Computed values

rev-vdW-DF2 gives Th$_2$SeS$_3$ (P2$_1$/m) (remark: the crystal is unstable) an energy to give off solid S of 2.12 eV per atom.